[optB88-vdW//r²SCAN+rVV10] clean Cu(111), reaction Hf(NMe2)4 → C8H23HfN4* + H* (by C-H scission; Hf(NMe2)4 = tetrakis(dimethylamido)hafnium) at a full inhibitor layer of thiophene (bound by thiophene → C4H3S* + ½ H2; 4.7 per nm²), less one molecule per cell,, 1.48 nm² cell (remark: not checked against measurements): saddle-point energy relative to the isolated reactants = 0.21 eV, reaction barrier from the adsorbed state = 1.23 eV
[transition-state theory on r²SCAN+rVV10 (no better than guessing on published processes)] clean Mo(110) compared with amorphous SiO2 with an OH density of 4.1 nm⁻², initial uptake of tetrakis(dimethylamido)molybdenum after the inhibitor aniline (100 Pa; a full layer wherever it stays), precursor at 10 Pa (remark: this method missed its lab check on sticking probabilities; first steps on ideal surfaces, not a film's selectivity; one patch of a glass that a learned potential made; the slab has a lower form; this approach missed its lab check on selectivity; uptake on SiO2 may be too high): log10 of the Mo(110)/SiO2 uptake rate ratio at 150 °C = -20.3, log10 of the Mo(110)/SiO2 uptake rate ratio at 250 °C = -18.2, log10 of the Mo(110)/SiO2 uptake rate ratio at 350 °C = -16.8
[r²SCAN+rVV10 on rescaled r²SCAN geometries] AlTi2N [No. 194], H bound to the Ti vacancy (remark: not checked against measurements): log10 of the vacancy concentration per host atom required to trap 50% of the H at 100 °C = -5.5, log10 of the vacancy concentration per host atom required to trap 50% of the H at 400 °C = -3.2, log10 of the vacancy concentration per host atom required to trap 50% of the H at 800 °C = -2.1
[B2GP-PLYP-D3(BJ)//ωB97X-D3(BJ)] gas-phase dissociative electron attachment e⁻ + Te(iPr)F → TeF + iPr⁻ (remark: not checked against measurements): 0 K thermochemical limit for the reaction = 2.49 eV